At the revPBE level, ordered Mg$_{2}$Sn$_{0.5}$Ge$_{0.5}$ (space group P4/mmm, no. 123) shows an elastic constant C44 of 32.55 GPa, a Poisson's ratio (Hill average) of 0.214, a longitudinal speed of sound in a polycrystal of 5.081 km/s, a transverse speed of sound in a polycrystal of 3.064 km/s and an elastic Debye temperature of 346.6 K. According to HSE06, germanium monosulfide (space group Pnma, no. 62) (lattice fixed to that of GeSe) has a theoretical band gap of 2.11 eV. When unstrained GeS (orthorhombic) is measured, the band gap is 1.6 eV (indirect). According to PBEsol, Zn6S5Se (space group P3m1) (+1.5% biaxial strain in the (0001) plane, other dimensions held) has a hole mass (harmonic mean over directions) of 0.404 m_e, an energy relative to the unstrained cell of 4.416 meV/atom and a mean in-plane stress, positive in tension of 2.830 GPa. According to RPBE, mu-Ta$_{7}$Co$_{6}$ has a density of states within about 0.4 eV of the Fermi level of 1.115 states/eV per atom.